We ran rev-vdW-DF2//r²SCAN+rVV10 on the etch step (*CH2)(*O)2SiF + HF(g) + NH3(g) → (*O)2SiF2 + *CH3 + NH3(g) (HF breaking the Si-C back bond, with NH3 as the proton's relay; CH2 in place of one of the site's O neighbours) on silanol-terminated alpha-cristobalite SiO2 (101) surface, 4.9 OH nm⁻², all single silanols (1.63 nm² surface cell) (remark: not checked against measurements) and found that its total adsorption energy of both molecules before reaction, negative if bound is -1.51 eV, its ΔE_rxn (separated reactants → separated products) is -0.36 eV, its E(adsorbed products) − E(separated reactants) is -0.92 eV and its E_des(product) is 0.56 eV.